Computed values

Q: What does DFT (PBEsol) give for diffusion of the pair of substitutional Sn and a vacancy on Ni sites along the Σ5 (310)[001] symmetric tilt grain boundary in CsCl-type NiAl (remark: not checked against measurements)?
A: The segregation energy relative to the same defect in bulk NiAl (negative = favourable) is -2.83 eV.